DFT results

Compound & Space group & Method & Remark & Undoped electrical conductivity over relaxation time at 300 K [×10¹⁸ per Ω m s] & Undoped electrical conductivity over relaxation time at 600 K [×10¹⁸ per Ω m s] & Undoped electrical conductivity over relaxation time at 900 K [×10¹⁸ per Ω m s] \\
\hline
SrAs & P$\bar{6}$2m & r2SCAN+SOC & The undoped crystal's own electrons and holes change the coefficient by 10 μV/K or more up to 10¹⁸ per cm³ at 300 K, up to 10¹⁹ at 600 K and up to 10²⁰ at 900 K, and the second set's often at heavier doping and lower temperature too. Those values, of which some even have their sign reversed, hang on the gap, and on giving electrons and holes the same relaxation time. r2SCAN usually makes a gap too narrow. HSE06 gives these bands a gap of 0.55 eV & 0.011 & 0.39 & 1.7 \\